Computed values

[DD-PBE0 on HSE06 geometries] alpha-Al₂O₃, H–vacancy complex (Hᵢ–V_Al), charge 0, spin 1, about C1 symmetry, nucleus: Al with 6 O at 1.82 to 1.99 Å, 4.91 Å from the atom with the most spin (remark: the ground state is unsure): ²⁷Al nuclear quadrupole coupling constant (NQCC) = 3.28 MHz, site spin magnetisation (Voronoi-cell integration) = -0.007 electrons
[PBEsol on HSE06 geometries] wurtzite AlN (P63mc), N on Al's site, charge +3, spin 1/2, about Cs symmetry, nucleus: Al with 4 N at 1.88 to 1.91 Å, 4.77 Å from the atom with the most spin, mean of 2 alike (remark: the sign means little, as η is near 1): ²⁷Al nuclear quadrupole coupling constant (NQCC) = 2.48 MHz